DFT results

| Formula | Theory | Shortest bond from adsorbate W to surface W [Å] | Shortest bond from adsorbate Br to surface W [Å] | Shortest bond from adsorbate C to surface W [Å] | W-Br bond length within the adsorbate [Å] | Longest C-H bond length within the adsorbate [Å] | W-C bond length within the adsorbate [Å] |
|---|---|---|---|---|---|---|---|
| W(C₂H₄)Br on W(110) | rev-vdW-DF2 | 2.51 | 2.76 | 2.21 | 2.54 | 1.13 | 2.23 |